Computed values

Task: estimate the ωB97M-V/SMD//B3LYP-D4 result for TS1 for Cd–Te cleavage by H3PO4 in the CdTe cluster model Cd(OH)(H2O)2-TeH in aqueous solution (3 further explicit waters, etchant at 1 mol/L, a path on which the metal first binds the new group; at this point: Cd-O forms).
Answer: Cd(central)–Te(leaving) Wiberg index 0.42, intrinsic atomic orbital partial charge on the central cadmium atom 1.45 e, net atomic charge of the leaving Te from IAO population analysis -0.68 e and Wiberg bond order of the Cd–O bond being formed 0.04

Q: What does ωB97M-V/SMD//B3LYP-D4 give for the fifth transition state in the aqueous oxidation of the Cd-Te bond of Cd(OH)(H2O)2-TeH (a cluster model of CdTe) by H2O2 (3 further explicit waters, etchant at 1 mol/L, multistep oxidation; at this point: H transfer)?
A: The Cd(central)–Te(leaving) Wiberg index is 0.28, the intrinsic atomic orbital partial charge on the central cadmium atom is 1.48 e and the net atomic charge of the leaving Te from IAO population analysis is 0.61 e.